Simulation summary

compound  symmetry  case  functional  remark  result
3C-SiC  F-43m  Al on Si's site next to B on Si's site, in its lowest form at each charge  r²SCAN  not checked against measurements  relaxation volume in charge state -1 with the Fermi level at the valence band maximum -2.6 Å3; defect relaxation volume in charge state -1 at E$_F$ = E$_{CBM}$ -2.1 Å3; minimum dE_f/dε over defect orientations for biaxial tensile strain in the (001) plane, q = -1, E$_F$ at the VBM 47 meV/%; maximum dE_f/dε over defect orientations for biaxial tensile strain in the (001) plane, q = -1, E$_F$ at the VBM 55 meV/%; minimum ∂E$_{form}$/∂ε over orientations, uniaxial tension along [110] with lateral relaxation, charge state -1, Fermi level at E$_v$ 10 meV/%; strain coefficient of the formation energy (tension positive) for uniaxial loading along [110] with free lateral relaxation, most positive over orientations, charge -1, Fermi level at E$_V$ 49 meV/%
ruthenium at a Σ = 17 (410)[001] symmetrical tilt boundary in an fcc copper bicrystal  -  most energetically favourable site, 1 impurity atom per 0.79 nm²  r²SCAN  -  shortest Ru-Cu distance from the solute 2.63 Å; Bader partial charge of the Ru impurity atom -0.02 e; Hirshfeld-projected local moment on the Ru impurity atom 1.37 μB; Voronoi cell volume of the Ru solute 14.7 Å3
PF3 adsorbed on Al-terminated NiAl(100)  -  -  r2SCAN+rVV10//rev-vdW-DF2  the same calculation in rev-vdW-DF2 missed its lab check on binding energies  G$_{ads}$ (harmonic), 10 Pa, 200 °C -1.35 eV; G$_{ads}$ (harmonic), 10 Pa, 300 °C -1.11 eV; G$_{ads}$ (harmonic), 10 Pa, 400 °C -0.87 eV
single Sb adatom at a close-packed step on vicinal V(110)  -  -  transition-state theory on RPBE with PBEsol's prefactor  the same calculation in r2SCAN+rVV10 missed its lab check on barriers  single-path rate of terrace migration by hopping at 25 °C 3.6e+09 s⁻¹; single-path rate of terrace migration by hopping at 100 °C 1.2e+10 s⁻¹; single-path rate of terrace migration by hopping at 250 °C 4.8e+10 s⁻¹
the reaction HCN* → CN* + H* on Al/Cu-terminated θ-CuAl2(101)  -  -  optB88-vdW//rev-vdW-DF2  not checked against measurements  energy of reaction with all species adsorbed separately 0.42 eV
stack of HfO$_2$ (monoclinic, (010) orientation) between TiN(001) electrodes with its oxygen content raised by 3.7 atoms/nm²  -  Si on Hf's site (3.6 Å into the monoclinic HfO2(010) from the electrode's outer plane; nearest its centre are Si at 0.0 Å, O at 1.6 Å and O at 1.6 Å) in a stack  PBEsol on r2SCAN geometries  atoms' shifts narrowly missed their lab check; one small model of the interface; includes a wider rearrangement of the stack  initial-state ΔBE(O 1s) due to the defect (single atom, lower ΔBE of 2 site types 1.6 Å from defect center) 0.23 eV; defect-induced O 1s BE shift without final-state effects (one atom 1.6 Å from the defect center, higher signed value of the 2 site types there) 0.39 eV; mean defect-induced chemical shift of the oxygen 1s binding energy (initial state, 2 atoms at 1.7 Å from the defect centre) 0.50 eV; defect-induced O 1s core-level binding energy shift (initial-state approximation, single atom at 3.0 Å from the defect centre, 3rd highest in value of 3 groups there) -0.45 eV; defect-induced O 1s BE shift without final-state effects (one atom 3.0 Å from the defect center, 2nd highest signed value of the 3 site types there) -0.13 eV; change in O 1s binding energy on introducing the defect (initial-state model, single-atom value, highest among 3 kinds of site 3.0 Å from the defect centre) 0.09 eV
Si4O5N2 on Si(001)  -  Si atom (bonded to 1 O at 1.59 Å and 3 Si at 2.35 to 2.36 Å; bonded to the added O; 0.9 Å into the Si from the interface) at a Si dangling bond (backed by three Si, a model of the Pb1 centre) with added O (charge -1; 0.2 Å into the Si from the interface) in a stack  r2SCAN ΔSCF on HSE06 geometries  atoms' shifts narrowly missed their lab check; one small model of the interface; the frozen core made Si's shifts 12% too large in test molecules  Si 2p BE shift vs. the same atom without the defect 0.10 eV
reaction CHCHCH* → C$_2$H$_2$* + CH* on Al/Cu-terminated η2-CuAl(001) (axes b < c < a)  -  -  rev-vdW-DF2  this method missed its lab check; the surface itself rearranges  E$_{TS}$ − E$_{IS}$, with the adsorbed reactant as initial state 2.12 eV